First-principles data

When the (010) As6Ca3HfSc2 surface (C2/m) (11.8 Å thin film) is calculated with DFT (PBEsol), the conduction band minimum below the vacuum level is 3.77 eV. When the (110) Sr2PbO4-type Cd2O4Sn surface (9.7 Å thin film) is calculated with vdW-DF-cx, the conduction band minimum below the vacuum level is 5.02 eV. We ran HSE06 hybrid DFT on the (010) Br3CsPd surface (C2/m) (16.1 Å thin film) and found that its conduction band minimum below the vacuum level is 4.34 eV. We ran r2SCAN meta-GGA on the (100) GaIn4P4Sb surface (Imm2) (4.2 Å thin film) and found that its conduction band minimum below the vacuum level is 4.01 eV. We ran AM05 on the (100) LaMgNO surface (Pca21) (5.7 Å thin film) and found that its conduction band minimum below the vacuum level is 0.92 eV. We ran HSE06 hybrid DFT on a slab model of the (010) surface of BeS2Zn (t_film ≈ 7 Å, surface ∥ parent {110}_cubic) and found that its conduction band minimum below the vacuum level is 2.86 eV. We ran r²SCAN+D3(BJ)-ATM on a 2D form of ClCuSe2 (P21/c) (1 layer thick) and found that its conduction band minimum below the vacuum level is 4.73 eV. We ran HSE06 hybrid DFT on the (010) In2S3 surface (P21/m) (13.6 Å thin film) and found that its conduction band minimum below the vacuum level is 4.24 eV. When a neutral In vacancy (site 8 of 8) in a sheet of In4Se3S (32-atom cell) is calculated with HSE03 (remark: doubtful), the conduction band minimum below the vacuum level is 5.90 eV. We ran r²SCAN+D3(BJ)-ATM on the (11-20) O3SnSr surface (R-3c) (11.5 Å thin film) and found that its conduction band minimum below the vacuum level is 4.53 eV. We ran DFT-LDA on the (11-20) AsGaInN surface (R3m) (5.6 Å thin film) and found that its conduction band minimum below the vacuum level is 4.78 eV. We ran rMS-RPBEl on the (100) CdSTe2Zn2 surface (I-4m2) (6.3 Å thin film) and found that its conduction band minimum below the vacuum level is 3.72 eV.